- niobium diselenide (NbSe2), isolated sheet: GGA-PBE a-axis lattice constant 3.474 Å, thickness between the outermost atoms 3.357 Å
- C4 Mo1 Si3 (P3m1): PW91 (remark: doubtful: the average over energy may be far from the value at the Fermi level itself, and can even change the other way) density of states within about 0.4 eV of the Fermi energy 0.311 states/eV per atom
- rhombohedral K2Sn2O3, Sb atom occupying a Sn lattice site, site fraction 1/8: HSE calculated energy gap between occupied and unoccupied states 0.000 eV, max. atomic spin moment m_s 0.122 μB
- Cd4 Mg1 O6 Zn1 (Cm): GGA-PBEsol enthalpy of formation -1.38 eV atom⁻¹
- (11-20)-oriented Bi1 Se1 Te1 Tl1 surface (R3m), d_slab = 6.5 Å: PET-OMAD-S (machine-learned potential) γ_surf 0.51 J/m2
- As3 Be2 P1 Si2 (Pm), Sb atom occupying a Si lattice site (next to 2 As and 2 P), site fraction 1/8: rSCAN (remark: doubtful: it includes the strain energy of another functional's geometry) substitution energy E_sub 1.38 eV
- Br3 Cl2 F1 V2, isolated sheet: r²SCAN magnetic moment per atom 0.50 μB per atom
- Nb1 Se2 Te2 W1 (P3m1), neutral W-on-Nb antisite, 24 atoms per supercell, pure elements as reference: optB88-vdW (remark: doubtful: it includes the strain energy of another functional's geometry) formation energy E_f 0.90 eV
- GaAlWO6 (P-421m), (100) surface, 4.6 Å film: GGA-PBE γ_surf 0.88 J/m2
- zinc blende aluminum phosphide: GFN1-xTB (tight binding) mean atomic volume 21.5 Å3/atom
- lithium zirconium nitride (Li2ZrN2) (P-3m1), (10-11)-oriented surface, d_slab = 7.5 Å: HSE06@PBE calculated direct band gap 2.397 eV
- NbSSe (P63mc), sheet, 1 layer: PET-OMAD-S (machine-learned potential) (remark: doubtful: it includes the strain energy of another functional's geometry) enthalpy of formation -0.99 eV atom⁻¹
- scheelite-type silver perrhenate, neutral Ag monovacancy, 48 atoms per supercell, pure elements as reference: BLYP (remark: doubtful: it includes the strain energy of another functional's geometry) formation energy E_f 1.64 eV
- palladium disulfide (PdS2) (Pbca), (010)-oriented surface, d_slab = 5.6 Å: DFT-LDA electron affinity (EA) 5.11 eV
- InCu7O4 (C2/m), Mg substituting for Cu (site 1 of 4), 1 in 14: r²SCAN a-axis lattice constant 6.022 Å, lattice parameter b 5.957 Å, lattice parameter c 9.822 Å, average distance from the impurity site to the 2 nearest atoms 1.928 Å, ΔV/V (per-atom volumes) -0.762 %
- Ge2SSe (P21/m): rev-vdW-DF2 reciprocal of the direction-averaged inverse hole effective mass 0.477 m_e
- (110)-oriented N3 Ti2 Zr1 surface (I4/mmm), d_slab = 4.4 Å: r²SCAN (remark: doubtful: it includes the strain energy of another functional's geometry) γ_surf 1.44 J/m2
- Cd1 S1 Te5 Zn5 (P3m1), Al atom occupying a Cd lattice site, site fraction 1/4: r2SCAN+D3(BJ)-ATM (remark: doubtful: the moment doesn't fit the electron count, so bands are partly filled on this k-mesh) total magnetic moment per cell 0.535 μB, max. atomic spin moment m_s 0.044 μB
- coloradoite (mercury telluride): DFT-LDA compression modulus 46 GPa; vs lab value: bulk modulus 44 GPa (cubic ZnS type, mean cation polyhedral modulus, equals crystal's by symmetry)
- InI (Cmcm), (001) surface, 14.1 Å film: BLYP (remark: doubtful: it includes the strain energy of another functional's geometry) γ_surf -0.05 J/m2
- C1 Mo1 N1 Ta1 (P3m1), Ti atom occupying a Ta lattice site (next to 6 C), site fraction 1/8: SevenNet-l3i5 (machine-learned potential) substitution energy E_sub -1.23 eV
- 4H-silicon carbide, neutral native C interstitial, simulation box of 72 atoms: GGA-PBE total magnetic moment per cell 2 μB, max. atomic spin moment m_s 0.217 μB
- CdMg3O4 (Amm2), In substituting for Cd, 1 in 4: GGA-PBEsol a-axis lattice constant 3.336 Å, lattice parameter b 7.915 Å, lattice parameter c 8.215 Å, average distance from the impurity site to the 4 nearest atoms 2.089 Å, ΔV/V (per-atom volumes) 0.353 %
- wurtzite gallium phosphide (P6_3mc): PBE+D3 (remark: doubtful: it includes the strain energy of another functional's geometry) enthalpy of formation -0.46 eV atom⁻¹; vs lab value: GaP (sphalerite, F-43m): formation enthalpy -24.8 kcal/mol, or -0.538 eV/atom (298 K, from cell with red phosphorus, emf)